## rhombohedral Ir3B2(11-23) surface (R-3c)
r2SCAN results
work function: 5.32 eV

## cubic Th2Ti2O7 (Fd-3m)
r2SCAN+U results
average volume per atom: 13.2 Å³ per atom

## Ag3Au3In (Ama2), start: r²SCAN
G0W0@r2SCAN results
inelastic lifetime τ of 2 eV electrons in the G0W0 approximation: 13.9 fs
electron λ_inel (2 eV, G₀W₀): 12.9 nm
inelastic lifetime τ of 2 eV holes in the G0W0 approximation: 16.5 fs
G0W0 hole inelastic mean free path at 2 eV: 12.8 nm
electron λ_inel (5 eV, G₀W₀): 3.3 nm

## tetragonal Li2CuBN2 (P42/mnm)
r2SCAN+rVV10 results
mass density: 3.36 g/cc
signed distance to the hull of all other phases (positive above): 143 meV atom⁻¹
E_coh per atom: 4.55 eV/atom

## Bi4PtTe3 (R3m)
r2SCAN+rVV10 results
shear modulus of elasticity: 15 GPa
Young's modulus: 40 GPa

## tetragonal Ti4N4IBr3 (P4mm)
r2SCAN results
average volume per atom: 22.4 Å³ per atom

## K3Cu3P2 (R-3m)
r2SCAN+rVV10 results
compression modulus: 33 GPa

## trigonal MgRh3Zn2 (P-3m1)
r2SCAN results
average volume per atom: 13.7 Å³ per atom

## CaSn2S4 (Cmmm), (021) surface
r2SCAN+rVV10 results
remark: perhaps lowered by a distortion
surface energy per unit area: 0.37 J/m^2

## Zn2SnSiAs4 (I-4)
AMSET without the carriers' screening of phonons (r2SCAN's bands fitted to HSE06's, with spin-orbit coupling) results
electron mobility at room temperature (AMSET): 3895 cm²/Vs
n-type PF_max at room temperature calculated with AMSET: 9.8 μW/(cm K²)
thermoelectric power from AMSET for 10¹⁹ electrons/cm³ at room temperature: -80 μV/K
peak dimensionless figure of merit for electron carriers at room temperature with an assumed phonon thermal conductivity κph: 0.25
AMSET-calculated n-type mobility at room temperature along the axis with the second-highest mobility: 4137 cm²/Vs
polar optical phonon scattering rate of electrons in the pure crystal at room temperature: 4.7 per ps

## InW2O6 (Fm-3m)
r2SCAN+rVV10 results
minimum plasma energy over polarizations: 4.92 eV
principal plasma energy ratio ħω_p,mid/ħω_p,max: 1
integrated solar absorptance A_sol of an optically flat surface: 46 %
visible light transmission (VLT) at 10 nm film thickness: 77 %
plasmonic figure of merit −ε′/ε″ at 633 nm: 0.42
spectral reflectance at 633 nm: 44 %

## IrAlSi6 (R-3)
r2SCAN results
compression modulus: 110 GPa